Calculated properties

Task: estimate the DFT-r2SCAN result for an O atom (bonded to 3 Ga at 1.80 to 2.02 Å) in a-Ga2O3 (defect-free, quenched sample 1) (remark: such values missed their lab check; a learned potential made the glass; the sign means little, as η is near 1).
Answer: C_Q(¹⁷O) 5.29 MHz and quadrupolar asymmetry 0.92

Q: What does HSE06 + one-dimensional multiphonon theory give for silicon-site bismuth (BiSi) in β-Si3N4 (net spin 0 μB at charge -1 and 1 μB at charge -2) (remark: it has rearranged away from the named sites; other routes probably dominate; such values missed their lab check badly, and real capture can be far faster)?
A: The σ_n(T = 300 K) for direct multiphonon capture of an electron at a defect of charge -1 is 1.6e-20 cm², the σ_n(T = 150 K) for direct multiphonon capture of an electron at a defect of charge -1 is 2.8e-21 cm², the σ_n(T = 450 K) for direct multiphonon capture of an electron at a defect of charge -1 is 3.3e-20 cm², the electron capture coefficient C_n at 300 K by direct multiphonon capture, initial charge state -1 is 2.2e-13 cm³/s and the activation energy of the electron capture cross-section near 300 K, charge state -1 is 0.05 eV.